{"compound": "Y2CoIrAl", "space_group": "Imm2, no. 44", "method": "r2SCAN", "partial DOS of Y 4d states at E_F per eV and Y atom": 0.53, "partial DOS of Co 3d states at E_F per eV and Co atom": 0.55, "partial DOS of Ir 5d states at E_F per eV and Ir atom": 0.34, "partial DOS of Al 3p states at E_F per eV and Al atom": 0.56}
{"compound": "ScCoRu2C", "space_group": "P4/mmm, no. 123", "method": "r2SCAN", "partial DOS of Sc 3d states at E_F per eV and Sc atom": 0.080, "partial DOS of Co 3d states at E_F per eV and Co atom": 0.51, "partial DOS of Ru 4d states at E_F per eV and Ru atom": 0.62, "partial DOS of C 2p states at E_F per eV and C atom": 0.040}
{"compound": "Ti5Ge2Bi", "space_group": "I4/mcm, no. 140", "method": "r2SCAN", "partial DOS of Ti 3d states at E_F per eV and Ti atom": 1.38, "partial DOS of Ge 4s states at E_F per eV and Ge atom": 0.007, "partial DOS of Ge 4p states at E_F per eV and Ge atom": 0.11, "partial DOS of Bi 6s states at E_F per eV and Bi atom": 0.013, "partial DOS of Bi 6p states at E_F per eV and Bi atom": 0.074}
{"compound": "Co3AuSb12", "space_group": "R-3, no. 148", "method": "r²SCAN+rVV10", "partial DOS of Co 3d states at E_F per eV and Co atom": 0.79, "partial DOS of Au 5d states at E_F per eV and Au atom": 0.28, "partial DOS of Sb 5s states at E_F per eV and Sb atom": 0.077, "partial DOS of Sb 5p states at E_F per eV and Sb atom": 0.26}
{"compound": "Mg4Pt15Sn", "space_group": "P4/mmm, no. 123", "method": "r2SCAN", "partial DOS of Pt 5d states at E_F per eV and Pt atom": 0.86, "partial DOS of Sn 5s states at E_F per eV and Sn atom": 0.081, "partial DOS of Sn 5p states at E_F per eV and Sn atom": 0.16}
{"compound": "Co4Ni3", "space_group": "Immm", "method": "r2SCAN", "partial DOS of Co 3d states at E_F per eV and Co atom": 0.78, "partial DOS of Ni 3d states at E_F per eV and Ni atom": 0.50}
{"compound": "Y2SeBr2", "space_group": "R-3m, no. 166", "method": "r²SCAN+rVV10", "partial DOS of Y 4d states at E_F per eV and Y atom": 0.82, "partial DOS of Se 4p states at E_F per eV and Se atom": 0.040, "partial DOS of Br 4p states at E_F per eV and Br atom": 0.040}
{"compound": "Pd5Sb2", "space_group": "C2/m", "method": "r2SCAN", "partial DOS of Pd 4d states at E_F per eV and Pd atom": 0.30, "partial DOS of Sb 5s states at E_F per eV and Sb atom": 0.078, "partial DOS of Sb 5p states at E_F per eV and Sb atom": 0.50}
{"compound": "Nd3Tl", "space_group": "Pm-3m, no. 221", "method": "r2SCAN", "partial DOS of Nd 5d states at E_F per eV and Nd atom": 1.04, "partial DOS of Tl 6s states at E_F per eV and Tl atom": 0.005, "partial DOS of Tl 6p states at E_F per eV and Tl atom": 0.31}
{"compound": "Bi9I2", "space_group": "P21/m", "method": "r²SCAN+rVV10", "partial DOS of Bi 6s states at E_F per eV and Bi atom": 0.030, "partial DOS of Bi 6p states at E_F per eV and Bi atom": 0.25, "partial DOS of I 5p states at E_F per eV and I atom": 0.13}
{"compound": "Ta6Rh5Pd", "space_group": "Immm, no. 71", "method": "r2SCAN", "partial DOS of Ta 5d states at E_F per eV and Ta atom": 0.87, "partial DOS of Rh 4d states at E_F per eV and Rh atom": 0.35, "partial DOS of Pd 4d states at E_F per eV and Pd atom": 0.17}
{"compound": "Y6Sc2Zn", "space_group": "P42/mnm, no. 136", "method": "r2SCAN", "partial DOS of Y 4d states at E_F per eV and Y atom": 1.12, "partial DOS of Sc 3d states at E_F per eV and Sc atom": 1.08, "partial DOS of Zn 3d states at E_F per eV and Zn atom": 0.026}
{"compound": "La2MnNi2", "space_group": "Immm, no. 71", "method": "r2SCAN", "partial DOS of La 5d states at E_F per eV and La atom": 0.83, "partial DOS of La 4f states at E_F per eV and La atom": 0.088, "partial DOS of Mn 3d states at E_F per eV and Mn atom": 0.42, "partial DOS of Ni 3d states at E_F per eV and Ni atom": 0.49}
{"compound": "GaSi64", "space_group": "P-43m, no. 215", "method": "r2SCAN", "partial DOS of Ga 4s states at E_F per eV and Ga atom": 0.023, "partial DOS of Ga 4p states at E_F per eV and Ga atom": 0.10, "partial DOS of Si 3p states at E_F per eV and Si atom": 0.059}
{"compound": "Zr2S", "space_group": "Pnnm, no. 58", "method": "r2SCAN", "partial DOS of Zr 4d states at E_F per eV and Zr atom": 0.72, "partial DOS of S 3p states at E_F per eV and S atom": 0.051}
{"compound": "CsRb2Ag2Cl7", "space_group": "I4/mmm, no. 139", "method": "r²SCAN+rVV10", "partial DOS of Ag 4d states at E_F per eV and Ag atom": 0.38, "partial DOS of Cl 3p states at E_F per eV and Cl atom": 0.20}
{"compound": "TaPdPt6", "space_group": "P4/mmm, no. 123", "method": "r2SCAN", "partial DOS of Ta 5d states at E_F per eV and Ta atom": 0.58, "partial DOS of Pd 4d states at E_F per eV and Pd atom": 0.85, "partial DOS of Pt 5d states at E_F per eV and Pt atom": 0.85}
{"compound": "Na2Cr2TiTe6", "space_group": "C2/m, no. 12", "method": "r²SCAN+rVV10", "partial DOS of Cr 3d states at E_F per eV and Cr atom": 0.051, "partial DOS of Ti 3d states at E_F per eV and Ti atom": 0.86, "partial DOS of Te 5s states at E_F per eV and Te atom": 0.002, "partial DOS of Te 5p states at E_F per eV and Te atom": 0.026}
{"compound": "MnRu5", "space_group": "P-62m, no. 189", "method": "r2SCAN", "partial DOS of Mn 3d states at E_F per eV and Mn atom": 0.48, "partial DOS of Ru 4d states at E_F per eV and Ru atom": 0.66}
{"compound": "La3HfSe6", "space_group": "Pnnm", "method": "r²SCAN+rVV10", "partial DOS of La 5d states at E_F per eV and La atom": 0.35, "partial DOS of La 4f states at E_F per eV and La atom": 0.079, "partial DOS of Hf 5d states at E_F per eV and Hf atom": 0.62, "partial DOS of Se 4p states at E_F per eV and Se atom": 0.032}
{"compound": "Ca5Ni", "space_group": "Pnma, no. 62", "method": "r2SCAN", "partial DOS of Ca 3d states at E_F per eV and Ca atom": 0.57, "partial DOS of Ni 3d states at E_F per eV and Ni atom": 0.27}
{"compound": "Ca2GaGe", "space_group": "P21/m, no. 11", "method": "r2SCAN", "partial DOS of Ca 3d states at E_F per eV and Ca atom": 0.31, "partial DOS of Ga 4s states at E_F per eV and Ga atom": 0.013, "partial DOS of Ga 4p states at E_F per eV and Ga atom": 0.52, "partial DOS of Ge 4s states at E_F per eV and Ge atom": 0.006, "partial DOS of Ge 4p states at E_F per eV and Ge atom": 0.25}
{"compound": "MnPd7Sb2As2", "space_group": "I4/mmm, no. 139", "method": "r2SCAN", "partial DOS of Mn 3d states at E_F per eV and Mn atom": 0.18, "partial DOS of Pd 4d states at E_F per eV and Pd atom": 0.21, "partial DOS of Sb 5s states at E_F per eV and Sb atom": 0.063, "partial DOS of Sb 5p states at E_F per eV and Sb atom": 0.48, "partial DOS of As 4s states at E_F per eV and As atom": 0.029, "partial DOS of As 4p states at E_F per eV and As atom": 0.48}
{"compound": "RhPtGa4", "space_group": "P4/mmm, no. 123", "method": "r2SCAN", "partial DOS of Rh 4d states at E_F per eV and Rh atom": 0.48, "partial DOS of Pt 5d states at E_F per eV and Pt atom": 0.22, "partial DOS of Ga 4s states at E_F per eV and Ga atom": 0.056, "partial DOS of Ga 4p states at E_F per eV and Ga atom": 0.32}
{"compound": "YScZn4", "space_group": "P6/mmm, no. 191", "method": "r2SCAN", "partial DOS of Y 4d states at E_F per eV and Y atom": 1.16, "partial DOS of Sc 3d states at E_F per eV and Sc atom": 0.80, "partial DOS of Zn 3d states at E_F per eV and Zn atom": 0.012}
{"compound": "YPt3Si", "space_group": "I4mm, no. 107", "method": "r2SCAN", "partial DOS of Y 4d states at E_F per eV and Y atom": 0.56, "partial DOS of Pt 5d states at E_F per eV and Pt atom": 0.23, "partial DOS of Si 3p states at E_F per eV and Si atom": 0.31}
{"compound": "TaCrP", "space_group": "P4/nmm", "method": "r2SCAN", "partial DOS of Ta 5d states at E_F per eV and Ta atom": 0.37, "partial DOS of Cr 3d states at E_F per eV and Cr atom": 0.67, "partial DOS of P 3p states at E_F per eV and P atom": 0.032}
{"compound": "NbNiPt6", "space_group": "Fmmm, no. 69", "method": "r2SCAN", "partial DOS of Nb 4d states at E_F per eV and Nb atom": 0.44, "partial DOS of Ni 3d states at E_F per eV and Ni atom": 1.29, "partial DOS of Pt 5d states at E_F per eV and Pt atom": 0.58}
{"compound": "V3NiRu2", "space_group": "Cmmm, no. 65", "method": "r2SCAN", "partial DOS of V 3d states at E_F per eV and V atom": 0.99, "partial DOS of Ni 3d states at E_F per eV and Ni atom": 0.45, "partial DOS of Ru 4d states at E_F per eV and Ru atom": 0.35}
{"compound": "YNi2Ge2", "space_group": "I4/mmm, no. 139", "method": "r2SCAN", "partial DOS of Y 4d states at E_F per eV and Y atom": 0.68, "partial DOS of Ni 3d states at E_F per eV and Ni atom": 0.76, "partial DOS of Ge 4s states at E_F per eV and Ge atom": 0.039, "partial DOS of Ge 4p states at E_F per eV and Ge atom": 0.31}
{"compound": "V8Os", "space_group": "I4/mmm, no. 139", "method": "r2SCAN", "partial DOS of V 3d states at E_F per eV and V atom": 1.19, "partial DOS of Os 5d states at E_F per eV and Os atom": 0.25}
{"compound": "Fe4CoPt3", "space_group": "I4/mmm, no. 139", "method": "r2SCAN", "partial DOS of Fe 3d states at E_F per eV and Fe atom": 1.10, "partial DOS of Co 3d states at E_F per eV and Co atom": 0.60, "partial DOS of Pt 5d states at E_F per eV and Pt atom": 0.31}